First-principles data

According to r2SCAN on r2SCAN+rVV10 geometries, a surface Al atom (bonded to 4 O, and to Cl of the adsorbate; 1.0 Å below the adsorbate-free surface's top heavy atom) beside reacted BCl3 (split into BCl2 (on Al and O) and Cl (on Al)) on bare a-Al2O3 (θ = 0.90 nm⁻²) (remark: one small patch, and a learned potential made the glass; other products may be lower) has a Bader charge of Al (ground state) of 2.48 e and a Bader charge of Al (with the core hole, counting its charge) of 2.87 e.
According to DD-r2SCAN, a Se-for-O substitution in wurtzite zinc monoxide (P63mc, hexagonal) (M_tot = 1 μ_B at q = +1, M_tot = 0 μ_B at q = 0) (remark: such values missed their lab check) has an emission width at 0 K (electron capture at charge +1) of 0.39 eV.